First-principles data

| Crystal | Space group | Functional | Result |
|---|---|---|---|
| ZrHSeI | R3m | r2SCAN+rVV10 | number of electrons in occupied 4d states per Zr atom 2.9; zirconium 4d band centre (filled states only, valence band top at zero) -3.06 eV; number of electrons in occupied 1s states per H atom 1.2; hydrogen 1s band centre (filled states only, valence band top at zero) -4.64 eV; number of electrons in occupied 4p states per Se atom 4.5; selenium 4p band centre (filled states only, valence band top at zero) -2.01 eV |
| MgLa3Ca | C2/m | DFT-r2SCAN | second-order elastic constant C46 -1.5 GPa |
| AuMg2Sr | Cmcm | DFT-r2SCAN | incompressibility 38 GPa |
| HgAg2GeTeSe3 | Cm | HSE06+SOC | hole effective mass along the heaviest direction 2.8 mₑ; hole density-of-states effective mass 0.43 mₑ; VB effective density of states at 300 K 7.1e+18 per cm³ |